{"compound": "ZnInGaSe₄", "space_group": "I4̄", "method": "r²SCAN+rVV10 and r²SCAN", "remark": "signs depend on the cell's orientation", "piezoelectric strain coefficient (d14) [pC/N]": 5.1, "piezoelectric strain coefficient (d15) [pC/N]": 0.8, "piezoelectric strain coefficient (d31) [pC/N]": -0.3, "piezoelectric strain coefficient (d36) [pC/N]": 4.3}